Computed values

crystal	symmetry	case	method	remark	result
Mo(110), with half a layer of O in threefold hollows (2×1)	-	C atom (bonded to N and 2 C; one of 2 alike) of intact adsorbed benzotriazole, coverage 0.89 per nm²	PBEsol ΔSCF on r²SCAN+rVV10 geometries	not checked against measurements	core-level C 1s binding-energy shift (relative to C bonded to N and 2 C in gaseous benzotriazole, a mean over 2 such atoms, after adding the adsorbate-free surface's work function) -0.70 eV
a-Al<sub>2</sub>O<sub>3</sub> (7.2 OH/nm²)	-	C atom (in C16H41HfN4; bonded to 2 H, N and C; C-N 1.46 Å, C-C 1.53 Å; one of 7 alike) of reacted Hf(NEt2)4 (turned into C16H41HfN4 (with H from the slab, on O)), areal coverage of 0.45 per square nanometer	r²SCAN ΔSCF on r²SCAN+rVV10 geometries	not checked against measurements; one small patch, and a learned potential made the glass; the surface is metastable, as it has a lower form; other products may be lower	core-level C 1s binding-energy shift (relative to C bonded to 2 H, N and C in gaseous Hf(NEt2)4, a mean over 8 such atoms) -0.32 eV; initial-state part of the C 1s shift (relative to C bonded to 2 H, N and C in gaseous Hf(NEt2)4, a mean over 8 such atoms) 0.30 eV; final-state (screening) part of the C 1s shift (relative to C bonded to 2 H, N and C in gaseous Hf(NEt2)4, a mean over 8 such atoms) -0.62 eV
H–Ge(100)(2×1) with one Ge–H bond per dimer atom	-	C atom (in C6H14N; bonded to 3 H and C; one of 4 alike) of the adsorbed product of the step Ge-H* + SiH3(NiPr2) → Ge-NiPr2* + SiH4, areal coverage of 0.78 per square nanometer	PBEsol ΔSCF on r²SCAN+rVV10 geometries	not checked against measurements; the product may have lower forms	C 1s core-electron binding energy shift (ΔCEBE) relative to C bound to 3 H and C in an isolated SiH<sub>3</sub>(NiPr<sub>2</sub>) molecule -1.28 eV
F–Si(100)(2×1) with one Si–F bond per dimer atom	-	C atom (bonded to H, 2 C and Hf; one of 5 alike) of intact adsorbed HfCp(NMe2)3, areal coverage of 0.85 per square nanometer	r²SCAN ΔSCF on r²SCAN+rVV10 geometries	not checked against measurements; partly dissociated, with a bond stretched by over 18%; at best metastable, as a reacted form is lower	shift in carbon 1s binding energy from that of carbon bonded to H, 2 C and Hf in gaseous cyclopentadienyltris(dimethylamido)hafnium 0.64 eV; initial-state part of the C 1s shift (relative to C bonded to H, 2 C and Hf in gaseous HfCp(NMe2)3) 1.59 eV; final-state part of the C 1s core-level shift relative to C bonded to H, 2 C and Hf in gas-phase HfCp(NMe2)3 -0.95 eV
bare monoclinic ZrO2(-111)	-	C atom (bonded to H, 2 C and Co; one of 5 alike) of intact adsorbed CoCp(CO)2, coverage 0.75 per nm²	r²SCAN ΔSCF on r²SCAN+rVV10 geometries	not checked against measurements; less sure, as electrons probably drifted into a level that the hole pulls down	core-level C 1s binding-energy shift (relative to C bonded to H, 2 C and Co in gaseous CoCp(CO)2) -1.32 eV; final-state (screening) part of the C 1s shift (relative to C bonded to H, 2 C and Co in gaseous CoCp(CO)2) -1.15 eV
bare β-Si3N4(0001)	-	C atom (bonded to H and 2 C, and to Si of the surface; one of 2 alike) of intact adsorbed pyridine, coverage 0.67 per nm²	HSE06 ΔSCF on r²SCAN+rVV10 geometries	not checked against measurements; the surface is metastable, as it has a lower form	core-level C 1s binding-energy shift (relative to C bonded to H and 2 C in gaseous pyridine, the lower in binding energy of 2 such) -1.11 eV
4H-SiC(1-100) with an overlayer of SiO<sub>2</sub>	-	C atom (bonded to 3 Si at 1.79 to 1.80 Å; 1.7 Å from the defect's centre; 0.4 Å into the 4H-SiC from the interface) at interstitial H (charge -1; 1.2 Å into the amorphous SiO2 from the interface) in a stack	PBEsol ΔSCF on HSE06 geometries	atoms' shifts narrowly missed their lab check; one small model of the interface; its carriers may lie in a trap of the stack's own; the H stays a proton, with its electrons on the stack's own atoms	ΔE<sub>B</sub>(C 1s) relative to the mean E<sub>B</sub> inside the 4H-SiC without the defect -1.91 eV; initial-state C 1s CLS vs. the mean line of the defect-free 4H-SiC interior -1.98 eV; C 1s final-state shift with respect to the mean line in the interior of pristine 4H-SiC 0.07 eV
clean Cu(111)	-	C atom (in a molecule with no bond to the surface; bonded to 3 H and C; one of 3 alike) of intact adsorbed NEt3, areal coverage of 1.14 per square nanometer	RPBE ΔSCF on r²SCAN+rVV10 geometries	not checked against measurements; the hole is probably overscreened in this small cell; a charge-transfer final state, so the main line may lie higher	core-level C 1s binding-energy shift (relative to C bonded to 3 H and C in gaseous NEt3, after adding the adsorbate-free surface's work function) -0.74 eV
bare Ir(111)	-	C atom (in C5H4; bonded to H and 2 C, and to Ir of the surface; C-C 1.48 to 1.49 Å, C-surface Ir 2.08 Å; one of 2 alike) of the adsorbed product of the step C5H5* → C5H4* + H* (earlier: Cp is adsorbed alone), coverage 0.98 per nm²	PBEsol ΔSCF on r²SCAN+rVV10 geometries	not checked against measurements; the product may have lower forms	core-level C 1s binding-energy shift (relative to C bonded to H and 2 C in gaseous CpH, C-C 1.35 to 1.46 Å, after adding the adsorbate-free surface's work function) -0.78 eV
bare NiSi(010), in the setting Pnma, whose b is the shortest axis	-	C atom (bonded to H and 2 C) of intact adsorbed Ru(EtCp)2, coverage 0.44 per nm²	PBEsol ΔSCF on r²SCAN+rVV10 geometries	not checked against measurements; the thin slab distorts; the surface is metastable, as it has a lower form; partly dissociated, with a bond stretched by over 18%	C 1s core-level shift (CLS), vacuum-aligned by adding the adsorbate-free surface's work function, referenced to C bonded to H, 2 C and Ru in an isolated Ru(EtCp)2 molecule (heavy-neighbour distances 1.43, 1.43 and 2.18 Å) -1.13 eV
4H-SiC	P63mc	N on C's site next to Si on C's site, 4H polytype, charge -1, on the C site with 4 Si at 1.89 Å and the C site with 4 Si at 1.88 to 1.90 Å, atom: C with 4 Si at 1.85 to 1.90 Å, 3.0 Å from the defect	HSE06 ΔSCF on r²SCAN geometries	such values missed their lab check	C 1s core-level shift relative to the same site in the perfect crystal -0.87 eV; C 1s core-level shift with respect to the site-averaged pristine bulk value -0.89 eV
hydroxylated (001) face of monoclinic-phase HfO<sub>2</sub> bearing 7.6 bridging OH groups per square nanometer	-	C atom (in C5H7O2; bonded to 3 H and C; one of 2 alike) of reacted acetylacetone (enol) (split into C5H7O2 (on Hf) and H (on O)), areal coverage of 0.95 per square nanometer	PBEsol ΔSCF on r²SCAN+rVV10 geometries	not checked against measurements; other products may be lower	C 1s binding energy shift referenced to gas-phase 2,4-pentanedione (C bonded to 3 H and C), mean over 2 such atoms -1.22 eV
α-cristobalite SiO2(101) with 4.9 single silanols per nm²	-	C atom (bonded to 3 H and C; one of 6 alike) of intact adsorbed La(iPrCp)3, coverage 0.61 per nm²	r²SCAN ΔSCF on r²SCAN+rVV10 geometries	not checked against measurements	core-level C 1s binding-energy shift (relative to C bonded to 3 H and C in gaseous La(iPrCp)3, a mean over 6 such atoms) -0.41 eV; initial-state part of the C 1s shift (relative to C bonded to 3 H and C in gaseous La(iPrCp)3, a mean over 6 such atoms) -0.04 eV; final-state (screening) part of the C 1s shift (relative to C bonded to 3 H and C in gaseous La(iPrCp)3, a mean over 6 such atoms) -0.37 eV
clean AlN(10-10) surface	-	C atom (bonded to 2 F and 2 C; one of 4 alike) of intact adsorbed octafluorocyclobutane, areal coverage of 1.08 per square nanometer	PBEsol ΔSCF on r²SCAN+rVV10 geometries	not checked against measurements; less sure, as electrons probably drifted into a level that the hole pulls down	core-level C 1s binding-energy shift (relative to C bonded to 2 F and 2 C in gaseous C4F8) -0.81 eV
bare Rh(111)	-	C atom (bonded to 3 C, and to Rh of the surface) of intact adsorbed Ru(EtCp)2, coverage 1.01 per nm²	r²SCAN ΔSCF on r²SCAN+rVV10 geometries	not checked against measurements; partly dissociated, with a bond stretched by over 18%	core-level C 1s binding-energy shift (relative to C bonded to 3 C and Ru in gaseous Ru(EtCp)2, after adding the adsorbate-free surface's work function) -0.49 eV; initial-state part of the C 1s shift (relative to C bonded to 3 C and Ru in gaseous Ru(EtCp)2, after adding the adsorbate-free surface's work function) 1.88 eV; final-state (screening) part of the C 1s shift (relative to C bonded to 3 C and Ru in gaseous Ru(EtCp)2, after adding the adsorbate-free surface's work function) -2.37 eV
bare W(110)	-	C atom (in C5H13O2Si; bonded to 3 H and O; one of 2 alike) of reacted Si(nPr)(OMe)3 (split into C5H13O2Si (on W) and CH3O (on W)), coverage 0.67 per nm²	PBEsol ΔSCF on r²SCAN+rVV10 geometries	not checked against measurements; other products may be lower	core-level C 1s binding-energy shift (relative to C bonded to 3 H and O in gaseous Si(nPr)(OMe)3, a mean over 3 such atoms, after adding the adsorbate-free surface's work function) -0.93 eV
clean Ag(111)	-	C atom (in CH3; bonded to 3 H, and to Ag of the surface) of the adsorbed product of the step AlMe3 → AlMe2* + Me*, areal coverage of 0.87 per square nanometer	PBEsol ΔSCF on r²SCAN+rVV10 geometries	not checked against measurements; the product may have lower forms	vacuum-referenced C 1s BE shift (adsorbate-free substrate's work function added) from the vapor-phase AlMe3 value for C with bonds to 3 H and Al -2.25 eV
bare anatase TiO2(101)	-	C atom (in CH3; bonded to 3 H, and to Ti of the surface; one of 2 alike) of the adsorbed product of the step AlMe2* → AlMe* + Me* (earlier: AlMe3 monomer dissociates at its bond to Me), coverage 0.86 per nm²	r²SCAN ΔSCF on r²SCAN+rVV10 geometries	not checked against measurements; the product may have lower forms	C 1s core-level shift with respect to C bound to 3 H and Al in gaseous TMA -1.52 eV; C 1s BE shift (initial-state only, vs. C bound to 3 H and Al in Me3Al gas) 0.36 eV; ΔE<sub>FS</sub> for C 1s relative to C bonded to 3 H and Al in gaseous AlMe3 -1.88 eV
unfunctionalized (10-10) face of ZnO in the wurtzite structure	-	C atom (bonded to 2 H, O and C) of intact adsorbed EtOH, areal coverage of 0.75 per square nanometer	r²SCAN ΔSCF on r²SCAN+rVV10 geometries	not checked against measurements	ΔE<sub>B</sub>(C 1s) relative to gas-phase ethanol (C bonded to 2 H, O and C) -0.31 eV; initial-state part of the C 1s shift (relative to C bonded to 2 H, O and C in gaseous EtOH) 1.05 eV; final-state (screening) part of the C 1s shift (relative to C bonded to 2 H, O and C in gaseous EtOH) -1.36 eV
clean TiN(100) surface	-	C atom (in C11H10Co2O5; bonded to O and 2 Co) of the adsorbed product of the step CCTBA → CO* + C11H10Co2O5* (CCTBA dissociates at its Co-C bond), areal coverage of 0.86 per square nanometer	r²SCAN ΔSCF on r²SCAN+rVV10 geometries	not checked against measurements; the product may have lower forms	core-level C 1s binding-energy shift (relative to C bonded to O and Co in gaseous CCTBA, a mean over 6 such atoms, after adding the adsorbate-free surface's work function) -4.51 eV; initial-state part of the C 1s shift (relative to C bonded to O and Co in gaseous CCTBA, a mean over 6 such atoms, after adding the adsorbate-free surface's work function) -1.65 eV; final-state (screening) part of the C 1s shift (relative to C bonded to O and Co in gaseous CCTBA, a mean over 6 such atoms, after adding the adsorbate-free surface's work function) -2.86 eV
bare C54-TiSi2(001)	-	C atom (bonded to H, 2 C and Ru, and to Ti of the surface) of intact adsorbed RuCp2, coverage 0.64 per nm²	PBEsol ΔSCF on r²SCAN+rVV10 geometries	not checked against measurements; the thin slab distorts; the surface is metastable, as it has a lower form; partly dissociated, with a bond stretched by over 18%; a bond of the surface opens	E<sub>B</sub>(C 1s) + Φ(adsorbate-free surface) − E<sub>B</sub>(C 1s, C bonded to H, 2 C and Ru in RuCp2 gas) -1.83 eV
bare Al(111)	-	C atom (in C6MoO5; bonded to O and Mo; one of 5 alike) of reacted Mo(CO)6 (split into C6MoO5 (on Al) and O (on Al)), coverage 0.91 per nm²	PBEsol ΔSCF on r²SCAN+rVV10 geometries	not checked against measurements; other products may be lower	C 1s core-level shift (work function of the adsorbate-free surface added) with respect to C bound to O and Mo in gaseous molybdenum hexacarbonyl -3.14 eV
clean Ru(0001)	-	C atom (bonded to 3 H and O) of intact adsorbed Hf(MeCp)2Me(OMe), areal coverage of 0.63 per square nanometer	r²SCAN ΔSCF on r²SCAN+rVV10 geometries	not checked against measurements; partly dissociated, with a bond stretched by over 18%; at best metastable, as a reacted form is lower	core-level C 1s binding-energy shift (relative to C bonded to 3 H and O in gaseous Hf(MeCp)2Me(OMe), after adding the adsorbate-free surface's work function) -0.66 eV; initial-state part of the C 1s shift (relative to C bonded to 3 H and O in gaseous Hf(MeCp)2Me(OMe), after adding the adsorbate-free surface's work function) 1.74 eV; final-state (screening) part of the C 1s shift (relative to C bonded to 3 H and O in gaseous Hf(MeCp)2Me(OMe), after adding the adsorbate-free surface's work function) -2.40 eV
bare (010) β-Ga<sub>2</sub>O<sub>3</sub>	-	C atom (in C2H5Zn; bonded to 2 H, C and Zn) of reacted ZnEt2 (split into C2H5Zn (on Ga and O) and C2H5 (on Ga)), areal coverage of 0.73 per square nanometer	PBEsol ΔSCF on r²SCAN+rVV10 geometries	not checked against measurements; the surface is metastable, as it has a lower form; other products may be lower	ΔBE(C 1s) relative to C bonded to 2 H, C and Zn in gaseous ZnEt2 1.18 eV
Pt(111), with a quarter layer of O in fcc hollows (2×2)	-	C atom (in C5H5Ru; bonded to H, 2 C and Ru; one of 5 alike) of the adsorbed product of the step RuCp2 → Ru(C5H5)* + C5H5*, coverage 0.94 per nm²	RPBE ΔSCF on r²SCAN+rVV10 geometries	not checked against measurements; the program warned about the relaxation's electronic state; the product may have lower forms	E<sub>B</sub>(C 1s) + Φ(adsorbate-free surface) − E<sub>B</sub>(C 1s, C bonded to H, 2 C and Ru in RuCp2 gas) 0.10 eV
clean (0001) surface of hexagonal La<sub>2</sub>O<sub>3</sub>	-	C atom (bonded to 3 H and C) of intact adsorbed EtSH, areal coverage of 0.83 per square nanometer	PBEsol ΔSCF on r²SCAN+rVV10 geometries	not checked against measurements; at best metastable, as a reacted form is lower; a little less sure, as it converged slowly	C 1s BE shift referenced to C with 3 H and one C as bonded neighbours in ethanethiol vapour -0.91 eV
distorted, bare (100) slab of cubic TaN	-	C atom (bonded to 3 H and S) of intact adsorbed MeSH, areal coverage of 0.65 per square nanometer	PBEsol ΔSCF on r²SCAN+rVV10 geometries	not checked against measurements; the thin slab distorts; the surface is metastable, as it has a lower form; the slab is probably too thin, so it may be 0.4 eV off	core-level C 1s binding-energy shift (relative to C bonded to 3 H and S in gaseous MeSH, after adding the adsorbate-free surface's work function) -2.08 eV
clean Pd(111)	-	C atom (bonded to H and 2 C, and to Pd of the surface; one of 3 alike) of intact adsorbed pyridine, areal coverage of 0.95 per square nanometer	RPBE ΔSCF on r²SCAN+rVV10 geometries	not checked against measurements	core-level C 1s binding-energy shift (relative to C bonded to H and 2 C in gaseous pyridine, a mean over 3 such atoms, after adding the adsorbate-free surface's work function) -1.41 eV
gaseous trimethylarsine (AsMe3)	-	C atom (bonded to 3 H and As; one of 3 alike), isolated-molecule calculation	all-electron r²SCAN ΔSCF on r²SCAN+rVV10 geometries	its lab check passed, but lacked some of these elements	C 1s binding energy shift relative to C bonded to 4 H in gas-phase CH<sub>4</sub> -0.77 eV
a-InGaZnO<sub>4</sub> (6.9 OH/nm²)	-	C atom (in C5H8InO3; bonded to O and 2 C; one of 2 alike) of the adsorbed product of the step O-In(acac)2* + H2O → O-In(OH)(acac)* + Hacac (earlier: In(acac)3 binds at O-H and loses acac as Hacac), areal coverage of 0.86 per square nanometer	HSE06 ΔSCF on r²SCAN+rVV10 geometries	not checked against measurements; one small patch, and a learned potential made the glass; the surface is metastable, as it has a lower form; the product may have lower forms	core-level C 1s binding-energy shift (relative to C bonded to O and 2 C in gaseous In(acac)3) -0.60 eV